DFT results

TiZr₂S₆ (No. 162), P-31m ordering, 33% unlike pairs; optB88-vdW (remark: doubtful: it includes the strain energy of another functional's geometry); configurational energy relative to the ordered P-31m structure containing 67% unlike pairs: 3.811 meV/atom
ordered YTa₀.₅Nb₀.₅O₄ (No. 3), fixed In₂TaNbO₈ cell; DD-RSH-CAM; calculated bandgap: 6.5 eV